DFT results

formula, symmetry, theory, energy of formation [eV per atom]
YNi2Zn4, I4/mmm, HSE06, -0.3
CdY4Se7, Cm, r2SCAN, -1.9